First-principles data

| formula | system | theory | remark | result |
|---|---|---|---|---|
| clean Si0.5Ge0.5(100)-p(2×2) with buckled dimers | surface Si atom (bonded to Si and 2 Ge, and to N of the adsorbate; 0.5 Å below the adsorbate-free surface's top heavy atom) beside reacted Sn(NMe2)4 (split into C6H18N3Sn (on Ge and Si) and C2H6N (on Si)), θ = 0.82 nm⁻² | r2SCAN on r2SCAN+rVV10 geometries | one random arrangement of the alloy; other products may be lower | ground-state partial charge on Si from Bader analysis 0.65 e; Bader charge on Si in the core-hole state, including the charge of the hole -0.13 e |
| bare, unpassivated (101) surface of the anatase polymorph of TiO2 | Si atom (bonded to O and 3 C) of intact adsorbed SiMe3(OMe), θ = 0.86 nm⁻² | r2SCAN on r2SCAN+rVV10 geometries | - | ground-state partial charge on Si from Bader analysis 2.89 e; Bader charge on Si in the core-hole state, including the charge of the hole 2.16 e; ΔN_Bader of the adsorbate (core-hole state minus ground state, overestimates charge transfer) 0.09 |